First-principles data

InSbO3 in P-43m by r²SCAN+rVV10 -> mass per unit volume 6.54 g/cm^3, decomposition energy (negative if stable) 78 meV per atom, cohesive energy 4.40 eV/atom
hexagonal V4Mo9N14 in P63/m by r²SCAN -> mass per unit volume 7.96 g/cm^3, decomposition energy (negative if stable) 41 meV per atom, cohesive energy 5.82 eV/atom, N(EF) 0.22 per eV per atom